crystal, symmetry, case, functional, remark, result
Al5P2As2Bi, R3m, -1% biaxial strain in the (0001) plane, PET-OMAD-S (machine-learned potential), -, lowest optical phonon at the zone centre (negative if imaginary) 35.37 cm⁻¹
Nb2Ta, C2/m, "+1.5% uniaxial strain along [100], other dimensions held", GGA-PBEsol, doubtful: it relaxed to a cell whose proportions differ from the given one's by over 8%, lowest optical phonon at the zone centre (negative if imaginary) 148.7 cm⁻¹
Hf2GaN, P63/mmc, -, r²SCAN, -, lowest optical phonon at the zone centre (negative if imaginary) 58.56 cm⁻¹
GaAl₃AsP₃, "P3m1, trigonal", -, r²SCAN, -, lowest optical phonon at the zone centre (negative if imaginary) 66.41 cm⁻¹
TiRhCu₂, "I4/mmm, tetragonal", -, DFT-LDA, "doubtful: differences from other cells or methods may come from unequal k-meshes, smearings or other settings", lowest optical phonon at the zone centre (negative if imaginary) 168.5 cm⁻¹
TiTaNbIr, "F-43m, cubic", -, SevenNet-0 (machine-learned potential), -, lowest optical phonon at the zone centre (negative if imaginary) 91.88 cm⁻¹
Sr₂PtCu, "R3m, rhombohedral", -, GGA-PBEsol, -, lowest optical phonon at the zone centre (negative if imaginary) 79.27 cm⁻¹
LiAuTe, "F-43m, cubic", -, GGA-PBEsol, -, lowest optical phonon at the zone centre (negative if imaginary) 101.7 cm⁻¹
Cu₂ZnGeS₂Te₂, "Fmm2, orthorhombic", at 4 GPa, r²SCAN, -, lowest optical phonon at the zone centre (negative if imaginary) 50.68 cm⁻¹
C16 Zr₂Ni, -, -, vdW-DF-cx, -, lowest optical phonon at the zone centre (negative if imaginary) 125.6 cm⁻¹
Sr₆SnPbNF, "F-43m, cubic", on the lattice of Ca6SnPbNF, r²SCAN, -, lowest optical phonon at the zone centre (negative if imaginary) 34.97 cm⁻¹
MgSc₂SeS₂Te, "P1, triclinic", -, SevenNet-0 (machine-learned potential), -, lowest optical phonon at the zone centre (negative if imaginary) 62.12 cm⁻¹
Ga₃N₂As, "P3m1, trigonal", -, PET-MAD-S 1.6 (machine-learned potential), -, lowest optical phonon at the zone centre (negative if imaginary) 39.27 cm⁻¹
Mg3BN3, P4/mmm, at 4 GPa, GGA-PBEsol, -, lowest optical phonon at the zone centre (negative if imaginary) 144.1 cm⁻¹; mean lattice thermal conductivity at 300 K 21.03 W/(m K); lattice thermal conductivity across the c axis at 300 K 24.59 W/(m K); lattice thermal conductivity along the c axis at 300 K 13.92 W/(m K); mean lattice thermal conductivity at 300 K with a single isotope of each element 21.81 W/(m K)
CeNI, P4/nmm, -, r²SCAN+D3(BJ), -, lowest optical phonon at the zone centre (negative if imaginary) 59.08 cm⁻¹
HfNb2TaN4, P3m1, -, PET-OMat-S (machine-learned potential), -, lowest optical phonon at the zone centre (negative if imaginary) 93.79 cm⁻¹